First-principles data

Within r2SCAN+rVV10, Ge(110) with 1 ML on-top H (one per top Ge) and 1.5 O/nm² adsorbed (1.36 nm² cell) (remark: from a provisional projection) is found to have a mean ICOHP of the intact back bonds to Ge before the modification (surface Ge bonded to 1 O of the added atoms) of -5.32 eV and a mean ICOHP of the intact back bonds to Ge after the modification (surface Ge bonded to 1 O of the added atoms) of -5.33 eV.